{"compound": "Ge2MnSe4", "space_group": "R-3m", "system": "Ta substituting for Mn, 1 in 4", "method": "rVV10", "electronic density of states near the Fermi level (within about 0.4 eV) [states/eV per atom]": 0.403, "spin polarization around the Fermi energy [%]": 24.49, "total magnetization of the cell [μ_B]": 10.38, "maximum atom-resolved spin moment [μ_B]": 3.452}
{"compound": "Ba3O9Ti4", "space_group": "#166", "system": "neutral Ti vacancy (site 1 of 2), 32-atom simulation cell", "method": "PBEsol", "electronic density of states near the Fermi level (within about 0.4 eV) [states/eV per atom]": 0.365, "spin polarization around the Fermi energy [%]": 24.08, "total magnetization of the cell [μ_B]": 3.32, "maximum atom-resolved spin moment [μ_B]": 0.500}
{"compound": "Mo2Se2TaTe4", "space_group": "#156", "system": "neutral Mo-on-Ta antisite defect, 36-atom simulation cell", "method": "HSE06", "electronic density of states near the Fermi level (within about 0.4 eV) [states/eV per atom]": 0.370}
{"compound": "AgAl4Ni3", "space_group": "#229", "method": "LDA", "electronic density of states near the Fermi level (within about 0.4 eV) [states/eV per atom]": 0.357, "ΔE_mix vs. Pm-3m NiAl and Pm-3m AgAl [meV atom⁻¹]": 57.15}
{"compound": "Si2Ta3", "space_group": "#127", "method": "LDA", "electronic density of states near the Fermi level (within about 0.4 eV) [states/eV per atom]": 0.538}
{"compound": "Nb3Ta13", "space_group": "#38", "system": "neutral Nb vacancy (next to 2 Nb and 6 Ta), 32-atom simulation cell", "method": "r2SCAN", "remark": "doubtful", "electronic density of states near the Fermi level (within about 0.4 eV) [states/eV per atom]": 1.171}
{"compound": "Ag7Cu", "space_group": "#139", "system": "neutral Cu vacancy, 32-atom simulation cell", "method": "r²SCAN+rVV10", "electronic density of states near the Fermi level (within about 0.4 eV) [states/eV per atom]": 0.265}
{"compound": "MnGaGe", "space_group": "P4/nmm", "system": "Zr substituting for Mn, 1 in 8", "method": "r2SCAN", "electronic density of states near the Fermi level (within about 0.4 eV) [states/eV per atom]": 0.453, "spin polarization around the Fermi energy [%]": -15.87, "total magnetization of the cell [μ_B]": 21.85, "maximum atom-resolved spin moment [μ_B]": 3.409}
{"compound": "CCrMoN", "space_group": "#164", "system": "neutral Mo vacancy (next to 6 C), 32-atom simulation cell", "method": "mBEEF", "electronic density of states near the Fermi level (within about 0.4 eV) [states/eV per atom]": 0.303}
{"compound": "Al13Mg3", "space_group": "#38", "method": "AM05", "remark": "doubtful: the k-mesh, or the interpolation on it, may be too coarse", "electronic density of states near the Fermi level (within about 0.4 eV) [states/eV per atom]": 0.331}
{"compound": "Fe2Nb3V3", "space_group": "#69", "method": "HSE06", "electronic density of states near the Fermi level (within about 0.4 eV) [states/eV per atom]": 0.442}
{"compound": "IrLa2O2P2Rh", "space_group": "#115", "system": "Mn incorporated on the Rh sublattice, substituted fraction x = 1/4", "method": "r²SCAN+rVV10", "electronic density of states near the Fermi level (within about 0.4 eV) [states/eV per atom]": 0.266}
{"compound": "Ti2SiGe3", "space_group": "C222", "system": "neutral Ge vacancy (10-fold site), 36-atom cell", "method": "TM", "electronic density of states near the Fermi level (within about 0.4 eV) [states/eV per atom]": 0.474}
{"compound": "S2Se4Sn2Ta", "space_group": "#156", "system": "Cl incorporated on the S sublattice (next to 3 Ta), substituted fraction x = 1/8", "method": "r²SCAN+D3(BJ)", "remark": "doubtful: the average over energy may be far from the value at the Fermi level itself, and can even change the other way", "electronic density of states near the Fermi level (within about 0.4 eV) [states/eV per atom]": 0.197}
{"compound": "Rh2Ni5Al7", "space_group": "P2/m", "system": "neutral Al vacancy (site 1 of 4), 28-atom cell", "method": "r²SCAN+rVV10", "electronic density of states near the Fermi level (within about 0.4 eV) [states/eV per atom]": 0.468}
{"compound": "A15 Mo3Ge", "space_group": "Pm-3n", "system": "Ni substituting for Ge, 25% Ni", "method": "LDA", "electronic density of states near the Fermi level (within about 0.4 eV) [states/eV per atom]": 0.595}
{"compound": "Ge2HfTiV2", "space_group": "#107", "method": "PBEsol", "electronic density of states near the Fermi level (within about 0.4 eV) [states/eV per atom]": 0.607}
{"compound": "Pt3Au", "space_group": "Pmmm", "system": "neutral Pt vacancy (next to 4 Au and 8 Pt), 32-atom cell", "method": "HSE06", "electronic density of states near the Fermi level (within about 0.4 eV) [states/eV per atom]": 0.870}
{"compound": "GaMgPd4Zn2", "space_group": "#123", "system": "neutral Pd vacancy, 32-atom simulation cell", "method": "vdW-DF-C09", "electronic density of states near the Fermi level (within about 0.4 eV) [states/eV per atom]": 0.328}
{"compound": "CN5NbTi5", "space_group": "#156", "system": "neutral N-on-C antisite defect, 48-atom simulation cell", "method": "PBEsol", "electronic density of states near the Fermi level (within about 0.4 eV) [states/eV per atom]": 0.388}
{"compound": "LaP2Y", "space_group": "#123", "system": "neutral La vacancy, 32-atom simulation cell", "method": "r2SCAN", "electronic density of states near the Fermi level (within about 0.4 eV) [states/eV per atom]": 0.350}
{"compound": "rhombohedral perovskite CuLaO3", "system": "Sn incorporated on the Cu sublattice, substituted fraction x = 1/8", "method": "PBEsol", "electronic density of states near the Fermi level (within about 0.4 eV) [states/eV per atom]": 0.282}
{"compound": "Ca4Rh4SnSi2GeN4", "space_group": "Pm", "method": "vdW-DF2", "electronic density of states near the Fermi level (within about 0.4 eV) [states/eV per atom]": 0.233}
{"compound": "A15 Cr3Rh", "space_group": "Pm-3n", "method": "LDA", "electronic density of states near the Fermi level (within about 0.4 eV) [states/eV per atom]": 1.423}